DFT results

MnAuAg [I4mm], (110) surface, 11.8 Å film by HSEsol -> net magnetic moment μ 1.53 μ_B/atom
BaNi2Ga2(100) [I4/mmm], 8.3 Å thin film by HSE -> mean density of states in a window of roughly ±0.2 eV centred on E_F 0.431 states/eV per atom
ZrCuAl [P-62m], (10-10) surface, 17.0 Å film by GGA-PBEsol -> mean density of states in a window of roughly ±0.2 eV centred on E_F 0.712 states/eV per atom
FeMo3B4 [Pm] by HISS -> calculated E_g 0.00 eV
TiNb3 [Fm-3m], (110) surface, 18.4 Å film by HSE -> electron work function 4.62 eV
Sc2ZnGa [P4/mmm] by SOGGA -> mean density of states in a window of roughly ±0.4 eV centred on E_F 0.654 states/eV per atom
CdSn2As2(11-20) [R-3m], 6.1 Å thin film by optB88-vdW (remark: doubtful: it includes the strain energy of another functional's geometry) -> surface energy σ 0.70 J m⁻²
Mg2YAu2 [I4/mmm], Cu substituting for Au, 1 in 10 by r²SCAN -> substitution energy E_sub 1.33 eV
CaCuP2, (100)-oriented slab, thickness ≈ 10 Å, indices referred to the ordered cell, Sr substituted for the outermost Ca by r²SCAN (remark: doubtful) -> mean density of states in a window of roughly ±0.2 eV centred on E_F 0.341 states/eV per atom
Zr3GeN [Cmcm], Sc substituting for Zr (14-fold site), 1 in 18 by r2SCAN+SOC -> substitution energy E_sub 0.14 eV
CrRh8, (100)-oriented slab, thickness ≈ 8 Å, indexed as {110} in the underlying cubic cell by LDA -> calculated E_g 0.00 eV
Ba8AuIn2(001) [C2/m], 15.1 Å thin film by vdW-DF2 -> mean density of states in a window of roughly ±0.2 eV centred on E_F 0.834 states/eV per atom
Ru5Ni2(10-11) [R-3m], 11.4 Å thin film by r2SCAN+SOC -> calculated E_g 0.00 eV
SrSiAs2, (110)-oriented slab, thickness ≈ 10 Å, indices referred to the ordered cell, Bi substituted for the outermost As by r²SCAN -> E_vac − E_VBM 4.53 eV
GeS, In on the Ge site in a sheet, substituted fraction x = 1/16 by GGA-PBEsol -> total spin magnetic moment of the cell 1 μ_B, max. atomic spin moment m_s 0.193 μ_B
BaAgSi(11-20) [P6_3/mmc], 4.4 Å thin film by LDA (remark: doubtful: it includes the strain energy of another functional's geometry) -> surface energy σ 0.97 J m⁻²
ScRhPtZn [F-43m] by r²SCAN -> atomic volume 15.3 A^3/atom
inverse spinel Mg2TiO4 [Imma], neutral missing O atom (next to 3 Mg and 1 Ti), 28-site supercell by r2SCANh (remark: doubtful: the moment doesn't fit the electron count, so bands are partly filled on this k-mesh) -> calculated largest energy gap near the Fermi level 2.319 eV, calculated E_LUMO − E_HOMO 0.000 eV, total spin magnetic moment of the cell 1.499 μ_B, max. atomic spin moment m_s 0.244 μ_B
Nb5V [C2/m], (100) surface, 19.4 Å film by r2SCAN+SOC (remark: doubtful: it includes the strain energy of another functional's geometry) -> surface energy σ 2.29 J m⁻²
Al8AsP3Sb4 [R-3m] by r²SCAN -> formation energy -0.13 eV per atom
ScV2Ga4(101) [I4/mmm], 8.0 Å thin film by HSE -> electron work function 4.73 eV
Y8PtGe3Te4 [R-3m], neutral missing Te atom (site 2 of 2), 32-atom supercell, referenced to the pure elements by optB88-vdW (remark: doubtful: it includes the strain energy of another functional's geometry) -> formation energy 4.03 eV
Cd2HgS2Te [Imm2] by PET-MAD-S 1.6 (machine-learned potential) -> incompressibility 50 GPa
SrHf2N3 [C2/m], F on the N site (4-fold site), substituted fraction x = 1/15 by SG4 (remark: doubtful: it includes the strain energy of another functional's geometry) -> substitution energy E_sub -0.20 eV
TiTa3Mo4 [P4/mmm], neutral Ta vacancy (site 1 of 3), 32-atom cell, from the pure elements by r²SCAN -> formation energy 4.28 eV
CuAu5Sn4(110) [I4], 5.9 Å thin film by N12 -> electron work function 4.00 eV
RbSO2H [C2/m] by r²SCAN -> lattice parameter a 10.31 Å, cell length b 5.940 Å, c-axis length 11.88 Å
Y3Co2Sn3(010) [C2/m], 4.3 Å thin film by HSE12s (remark: doubtful: it includes the strain energy of another functional's geometry) -> surface energy σ 1.51 J m⁻²
Ca2InBi5 [I4/mmm], neutral In interstitial, 32-atom cell, from the pure elements by SevenNet-0 (machine-learned potential) -> formation energy 0.60 eV
ScHfTi2Sb2 [I4mm], Ta on the Ti site, substituted fraction x = 1/10 by r²SCAN -> mean density of states in a window of roughly ±0.4 eV centred on E_F 0.739 states/eV per atom
V3WAl2C2 [P3m1], (11-20) surface, 4.4 Å film by r²SCAN -> average nearest-neighbor distance 2.122 Å, separation of the film's two opposite outermost atomic planes 3.045 Å, closest atom–atom distance 1.915 Å
InAlSeS [Cm] by SevenNet-0 (machine-learned potential) -> atomic volume 29.6 A^3/atom